Calculated properties

[HSE06] AuBr, Se-for-Br substitution (SeBr) in a sheet, on 1 of 18 sublattice sites: IP = 5.8 eV
[PBEsol] Al3P2As in Imm2, (010) surface, 17.6 Å film: IP = 5.5 eV